We ran rVV10 on orthorhombic C6H10N2O4 (space group Ibam) (under an applied pressure of 1.5 GPa) and found that its softest optical mode frequency at q = 0 (negative if unstable) is 79.21 cm^-1.
We ran MACE-MPA-0 (machine-learned potential) on rhombohedral Cu5Ge (space group R32) and found that its softest optical mode frequency at q = 0 (negative if unstable) is 94.16 cm^-1.
When Pd5Pt4 (space group C2/m) is calculated with PET-OMAD-S (machine-learned potential), the softest optical mode frequency at q = 0 (negative if unstable) is 66.79 cm^-1.
When cubic NbRh2 (space group Fd-3m) is calculated with HSE06, the softest optical mode frequency at q = 0 (negative if unstable) is -141.3 cm^-1.
We ran PBEsol on hexagonal NaPuCO5 (space group P63/mmc) and found that its softest optical mode frequency at q = 0 (negative if unstable) is -56.81 cm^-1.
When NbPt (space group P4/nmm) is calculated with PBEsol, the softest optical mode frequency at q = 0 (negative if unstable) is 110.4 cm^-1.
We ran PET-OMat-S (machine-learned potential) on tetragonal Ni6AgAuZn4 (space group I4/mmm) and found that its softest optical mode frequency at q = 0 (negative if unstable) is 77.15 cm^-1.
When monoclinic Ca3Cd4In2 (space group C2/m) is calculated with PET-OMAD-S (machine-learned potential), the softest optical mode frequency at q = 0 (negative if unstable) is 18.69 cm^-1.
We ran PET-OMat-S (machine-learned potential) on Ta2W2Ir (space group I4/mmm) and found that its softest optical mode frequency at q = 0 (negative if unstable) is 92.95 cm^-1.
When tetragonal MnFe3Pd (space group I4mm) is calculated with PET-OMat-S (machine-learned potential), the softest optical mode frequency at q = 0 (negative if unstable) is 118.1 cm^-1.
We ran PBEsol on rhombohedral Pt3Cu2 (space group R-3m) and found that its softest optical mode frequency at q = 0 (negative if unstable) is 46.88 cm^-1.
We ran EAM (force field) on TiPdAu6 (space group C2/m) and found that its softest optical mode frequency at q = 0 (negative if unstable) is 50.89 cm^-1.
We ran SevenNet-l3i5+D3(BJ) (machine-learned potential) on rhombohedral UO2Cl2 (space group R-3m) and found that its softest optical mode frequency at q = 0 (negative if unstable) is 143.0 cm^-1.
We ran PBEsol on tetragonal Cs3H2F (space group I4/mmm) and found that its softest optical mode frequency at q = 0 (negative if unstable) is 32.10 cm^-1, its strong-absorption edge at α = 10 × 10⁴ cm⁻¹ is 3.606 eV, its reflectivity R(λ = 589 nm) is 10.14 %, its RI at 589 nm is 1.935, its 589 nm extinction coefficient is 0.000 and its RI at 193 nm is 1.663.
We ran HSE06 on TaMn4Al3 (space group P4/mmm) (remark: doubtful) and found that its softest optical mode frequency at q = 0 (negative if unstable) is 91.10 cm^-1.
We ran r2SCAN on monoclinic Au2GeSe3 (space group Cm) and found that its softest optical mode frequency at q = 0 (negative if unstable) is -44.01 cm^-1.
We ran SevenNet-0 (machine-learned potential) on rhombohedral Ac2SeH4 (space group R-3m) and found that its softest optical mode frequency at q = 0 (negative if unstable) is 57.43 cm^-1.
We ran MACE-MPA-0 (machine-learned potential) on rhombohedral LiSc2NbO6 (space group R3) and found that its softest optical mode frequency at q = 0 (negative if unstable) is 133.2 cm^-1.
We ran PBEsol on cubic Cs2NiF6 (space group Fm-3m) and found that its softest optical mode frequency at q = 0 (negative if unstable) is 63.28 cm^-1, its direction-averaged optical dielectric constant is 2.389, its long-wavelength index of refraction (isotropic average) is 1.546 and its n_e − n_o is 0.000.
When RhNi3Al4 (space group P4/mmm) is calculated with HSE06, the softest optical mode frequency at q = 0 (negative if unstable) is 135.1 cm^-1.
When trigonal In2Pb7 (space group P-31m) is calculated with SevenNet-0 (machine-learned potential), the softest optical mode frequency at q = 0 (negative if unstable) is 15.31 cm^-1.
When monoclinic Sr2Ni2As2N (space group C2/m) is calculated with SevenNet-l3i5 (machine-learned potential), the softest optical mode frequency at q = 0 (negative if unstable) is 60.99 cm^-1.
We ran vdW-DF on rhombohedral AsCl3 (space group R-3) (under an applied pressure of 6 GPa) and found that its softest optical mode frequency at q = 0 (negative if unstable) is 73.54 cm^-1.
When monoclinic TaI3Br (space group C2/m) is calculated with HSE06+D3(BJ), the softest optical mode frequency at q = 0 (negative if unstable) is 43.52 cm^-1.
We ran MACE-MPA-0 (machine-learned potential) on orthorhombic ScHfLuTi5 (space group Amm2) and found that its softest optical mode frequency at q = 0 (negative if unstable) is 61.40 cm^-1.
We ran MACE-MPA-0 (machine-learned potential) on monoclinic Y6As2P3Te (space group C2/m) and found that its softest optical mode frequency at q = 0 (negative if unstable) is 72.12 cm^-1.
We ran PET-OMAD-S (machine-learned potential) on NaInGa4Se8 (space group P-42m) and found that its softest optical mode frequency at q = 0 (negative if unstable) is -49.35 cm^-1.
When monoclinic Zn2Si2As3Sb (space group C2) is calculated with r2SCAN, the softest optical mode frequency at q = 0 (negative if unstable) is 75.19 cm^-1.
When trigonal Hg5ZnS3Se3 (space group P3m1) is calculated with PET-OMat-S (machine-learned potential), the softest optical mode frequency at q = 0 (negative if unstable) is 18.01 cm^-1.
We ran PET-OMat-S (machine-learned potential) on Zn7Al3 (space group C2/m) and found that its softest optical mode frequency at q = 0 (negative if unstable) is 61.37 cm^-1.
When orthorhombic Ir4CuPt3 (space group Fmm2) is calculated with PET-OMat-S (machine-learned potential), the softest optical mode frequency at q = 0 (negative if unstable) is 74.01 cm^-1.
When monoclinic AuAgC4N4 (space group P2/c) is calculated with PET-OMAD-S (machine-learned potential) (remark: doubtful: it relaxed to a cell whose proportions differ from the given one's by over 8%), the softest optical mode frequency at q = 0 (negative if unstable) is 35.76 cm^-1.